Calculated properties

Within r2SCAN+rVV10, rhombohedral bismuth (R-3m) is found to have a net magnetization of 0.0 μ_B/atom.

Within r2SCAN+rVV10, BaBS3 (Pnnm) is found to have a net magnetization of 0.0 μ_B/atom.

Sr4SbI5 (C2/m) was studied in r2SCAN+rVV10, where its net magnetization equals 0.0 μ_B/atom.

Within hybrid DFT (HSE06), In4Sb2Se9 (P-3c1) is found to have a net magnetization of 0.0 μ_B/atom.